Ta [Im-3m, cubic], under uniaxial compression along [110], all other stress components relaxed / r²SCAN / shortest Ta–Ta bond length at peak stress among bonds present in the unstrained crystal: 2.73 angstrom / length of the longest original Ta–Ta bond at the stress maximum: 3.56 angstrom